| Crystal | Symmetry | Theory | ΔHf [eV per atom] |
|---|---|---|---|
| La2Sc4Al5 | I4/mmm | r²SCAN | -0.40 |
| KSbS₂ | C2/c | r2SCAN+rVV10 | -0.87 |
| Tl₂BiInS₄ | Imma | r²SCAN | -0.55 |
| Zn4SbPBr2 | I-4 | r²SCAN | -0.46 |
| Pb₂(CO₃)F₂ | Cm | r2SCAN+rVV10 | -1.87 |
| CsRbAuF | Cmcm | r2SCAN+rVV10 | -1.57 |
| Pd3Te2 | R32 | r²SCAN | -0.40 |
| Bi₂NiTiO₆ | P2₁/c | r2SCAN+U | -1.91 |